r2SCAN meta-GGA run on tetragonal IrPdZnSn (I-4m2), 193Ir Mössbauer spectrum finished: quadrupole splitting ΔEQ of Ir = 1.36 mm/s, principal component of the electric field gradient at the iridium site = 8.85 ×10²¹ V/m², asymmetry parameter of the electric field gradient at Ir = 0.00
r2SCAN meta-GGA run on monoclinic Mg8Cu2Au (C2/m), 197Au Mössbauer spectrum finished: quadrupole splitting ΔEQ of Au = -0.91 mm/s, principal component of the electric field gradient at the gold site = -7.70 ×10²¹ V/m², asymmetry parameter of the electric field gradient at Au = 0.85
r2SCAN meta-GGA run on Rh6Ir2Cu (C2/m), 193Ir Mössbauer spectrum finished: quadrupole splitting ΔEQ of Ir = -0.64 mm/s, principal component of the electric field gradient at the iridium site = -3.96 ×10²¹ V/m², asymmetry parameter of the electric field gradient at Ir = 0.58
r2SCAN meta-GGA run on La2Ir2O7 (Fd-3m), 193Ir Mössbauer spectrum finished: quadrupole splitting ΔEQ of Ir = -1.87 mm/s, principal component of the electric field gradient at the iridium site = -12.1 ×10²¹ V/m², asymmetry parameter of the electric field gradient at Ir = 0.11
r2SCAN meta-GGA run on BaAu4In2 (I4/mmm), 197Au Mössbauer spectrum finished: quadrupole splitting ΔEQ of Au = 0.85 mm/s, principal component of the electric field gradient at the gold site = 7.10 ×10²¹ V/m², asymmetry parameter of the electric field gradient at Au = 0.91
r2SCAN meta-GGA run on tetragonal Sr2Ag3AuAl4 (P-4m2), 197Au Mössbauer spectrum finished: quadrupole splitting ΔEQ of Au = 0.31 mm/s, principal component of the electric field gradient at the gold site = 2.89 ×10²¹ V/m², asymmetry parameter of the electric field gradient at Au = 0.00
r²SCAN+rVV10 run on Ba2RhSn (R3m), 119Sn Mössbauer spectrum finished: quadrupole splitting ΔEQ of Sn = -1.20 mm/s, principal component of the electric field gradient at the tin site = 14.4 ×10²¹ V/m², asymmetry parameter of the electric field gradient at Sn = 0.04
r2SCAN meta-GGA run on Pd3AgAu4 (I4/mmm), 197Au Mössbauer spectrum finished: quadrupole splitting ΔEQ of Au = -0.36 mm/s, principal component of the electric field gradient at the gold site = -3.04 ×10²¹ V/m², asymmetry parameter of the electric field gradient at Au = 0.89
r2SCAN meta-GGA run on LaMgIrO6 (P312), 193Ir Mössbauer spectrum finished: quadrupole splitting ΔEQ of Ir = 0.57 mm/s, principal component of the electric field gradient at the iridium site = 3.67 ×10²¹ V/m², asymmetry parameter of the electric field gradient at Ir = 0.00
r2SCAN meta-GGA run on tetragonal SrMgAu2Al (I-4m2), 197Au Mössbauer spectrum finished: quadrupole splitting ΔEQ of Au = 1.97 mm/s, principal component of the electric field gradient at the gold site = 18.4 ×10²¹ V/m², asymmetry parameter of the electric field gradient at Au = 0.27
r2SCAN meta-GGA run on ThCr2Si2-type TbIr2Si2, 193Ir Mössbauer spectrum finished: quadrupole splitting ΔEQ of Ir = -0.42 mm/s, principal component of the electric field gradient at the iridium site = -2.73 ×10²¹ V/m², asymmetry parameter of the electric field gradient at Ir = 0.00
r2SCAN meta-GGA run on Pd5AuAs2 (Immm), 197Au Mössbauer spectrum finished: quadrupole splitting ΔEQ of Au = 1.11 mm/s, principal component of the electric field gradient at the gold site = 9.85 ×10²¹ V/m², asymmetry parameter of the electric field gradient at Au = 0.63
r2SCAN meta-GGA run on monoclinic Ba6Ag2AuO (P2_1/c), 197Au Mössbauer spectrum finished: quadrupole splitting ΔEQ of Au = -0.56 mm/s, principal component of the electric field gradient at the gold site = -5.30 ×10²¹ V/m², asymmetry parameter of the electric field gradient at Au = 0.18
r²SCAN+rVV10 run on AuF2 (Cmce), 197Au Mössbauer spectrum finished: quadrupole splitting ΔEQ of Au = -0.86 mm/s, principal component of the electric field gradient at the gold site = -7.80 ×10²¹ V/m², asymmetry parameter of the electric field gradient at Au = 0.45
r2SCAN meta-GGA run on hexagonal Y3Mg3RhIr2 (P-62m), 193Ir Mössbauer spectrum finished: quadrupole splitting ΔEQ of Ir = 2.20 mm/s, principal component of the electric field gradient at the iridium site = 14.3 ×10²¹ V/m², asymmetry parameter of the electric field gradient at Ir = 0.00
r2SCAN meta-GGA run on Ba7Ir(BO3)6 (R-3), 193Ir Mössbauer spectrum finished: quadrupole splitting ΔEQ of Ir = -5.32 mm/s, principal component of the electric field gradient at the iridium site = -32.6 ×10²¹ V/m², asymmetry parameter of the electric field gradient at Ir = 0.59